Crystal & Space group & Method & Remark & Alloy formation enthalpy from the P$\bar{4}$m2 parent compounds CdZnTe$_2$ and CdMgTe$_2$ [meV/atom] \\
\hline
Cd$_2$MgZnTe$_4$ & P$\bar{4}$2m, No. 111 & PBE+rVV10L & doubtful: it includes the strain energy of another functional's geometry & 2.871 \\